Simulation summary

## (110) facet of ZnF2, ligand transfer F* + SnCl4 → Cl* + SnFCl3, which hands Cl to a top Zn atom (originally bonded to 5 F), cell area 1.65 nm²
r2SCAN+rVV10 results
remark: the product has a lower form
equilibrium length of the newly formed Cl-Zn bond in the optimized product structure: 2.35 Å